{"compound": "one Se atom on free-standing monolayer h-BN with a single N vacancy", "system": "the relaxed defect's two sides differ, and one is called the upper", "method": "rev-vdW-DF2 on r2SCAN+rVV10 geometries", "remark": "barely checked against measurements", "energy required to remove the atom from its most stable site to the free-atom state [eV]": 4.80, "energy relative to an adatom on the pristine sheet (at its deepest site) [eV]": -4.13}
{"compound": "amorphous Si₃N₄ bearing 4.3 NH₂ groups and 4.3 NH groups per square nanometer", "system": "Ta atom (bonded to 5 Cl, and to N of the surface) of intact adsorbed TaCl5, coverage 0.86 per nm²", "method": "r2SCAN ΔSCF on r2SCAN+rVV10 geometries", "remark": "its lab check passed, but had no case like this; one small patch, and a learned potential made the glass; the surface is metastable, as it has a lower form; its calibration, in a metal, may not carry over; a bond of the surface opens; less sure, as electrons probably drifted into a level that the hole pulls down; less sure for a transition metal in a compound", "Ta 4f7/2 XPS binding energy referred to the vacuum level of the surface before adsorption and calibrated to a single measured peak [eV]": 30.39}